Computed values

1. in-plane diffusion of Mn in the Σ3 (111)/[1-10] symmetric tilt GB of BCC Mo: r²SCAN (remark: this method missed its lab check) Mn–V pair migration energy along [1-10] (Mo sites) 1.35 eV, Mn–V pair migration energy along [11-2] (Mo sites) 1.36 eV, E_m^[1-10] (Mn interstitial/interstitialcy) 1.91 eV, E_m^[11-2] (Mn interstitial/interstitialcy) 1.91 eV